Formula; Symmetry; System; Theory; Result
L12-ordered Fe3Pt (111); -; 8.6 Å film; DFT-PBE; magnetic moment per atom 2.21 μB per atom
tetragonal ordered CoGa0.5Al0.5 (110); #123; 6.0 Å film; DFT-PBEsol; surface energy γ 2.10 J m-2
alpha-lithium aluminate (11-20); -; 8.5 Å film; DFT-r2SCAN; conduction band minimum below the vacuum level 1.98 eV
monoclinic ordered ZnSnSe1.5Te1.5; #8; two-dimensional (2D) nanosheet, 1 layer; PBEsol+D3(BJ); average DOS within approximately ±0.2 eV of the Fermi level 0.333 states/eV per atom